We ran r²SCAN+rVV10 on In₂Sb₄N₃P₃ (P3m1) (remark: doubtful: it includes the strain energy of another functional's geometry) and found that its formation energy is 0.31 eV per atom.
We ran DFT-r2SCAN on BaAu3Ge (I4mm) and found that its formation energy is -0.57 eV per atom.
We ran mBEEF on ZrMoSi₂C₄ (P3m1) (ordered P3m1 structure with 10% unlike-atom pairs) (remark: doubtful: it includes the strain energy of another functional's geometry) and found that its formation energy is 0.05 eV per atom.
We ran MS1 on Li3NiH6 (C2/m) (remark: doubtful: it includes the strain energy of another functional's geometry) and found that its formation energy is -0.26 eV per atom.
We ran SevenNet-0 (machine-learned potential) on Ca₂AlNbO₆ (C2/m) and found that its formation energy is -2.98 eV per atom.
When Au₄In₃Sn₃ (P2/c) is calculated with DFT-PBEsol, the formation energy is -0.15 eV per atom.
When Mn₆O (P3̄1m) is calculated with vdW-DF-cx, the formation energy is -0.30 eV per atom.
When Sr₄CaCu (P4/mmm) is calculated with PET-OMAD-S (machine-learned potential), the formation energy is 0.04 eV per atom.
When W₂CoPt (Pmmm) is calculated with r²SCAN-L, the formation energy is -0.01 eV per atom.
When BaSrSi4 (P2/m) is calculated with MS-PBEl (remark: doubtful: it includes the strain energy of another functional's geometry), the formation energy is -0.32 eV per atom.
When SnCd₂ZnSe₄ (P1) is calculated with DFT-r2SCAN, the formation energy is -0.60 eV per atom.
We ran SevenNet-0 (machine-learned potential) on Ba2Lu2Se5 (Ima2) and found that its formation energy is -1.92 eV per atom.
When CdTiTeO6 (P-31c) is calculated with DFT-PBEsol, the formation energy is -1.82 eV per atom.
We ran DFT-PBEsol on Ca₂ScAuS₆ (Fm3̄m) and found that its formation energy is -0.85 eV per atom.
When Co2Pt7 (P-31m) is calculated with OFR2, the formation energy is -0.06 eV per atom.
When In5P3Sb2 (Imm2) is calculated with PET-MAD-S 1.6 (machine-learned potential), the formation energy is -0.28 eV per atom.